| formula | case | method | remark | avg. phonon-defect scattering rate (ΔIFC only, f = 1.5 THz) [ns⁻¹] | avg. phonon-defect scattering rate (ΔIFC only, f = 2 THz) [ns⁻¹] | avg. phonon-defect scattering rate (ΔIFC only, f = 3 THz) [ns⁻¹] | avg. phonon-defect scattering rate (ΔIFC only, f = 6 THz) [ns⁻¹] |
|---|---|---|---|---|---|---|---|
| monoclinic zirconium dioxide | Sn_Zr, charge q = 0, n_def = 1×10²⁰ cm⁻³ | HSE06 (partly with r²SCAN force constants) + T-matrix and Boltzmann transport | the same calculation in r2SCAN missed its lab check; the host's anharmonic force constants fit less well than usual | 2.2 | 9.4 | 64 | 25 |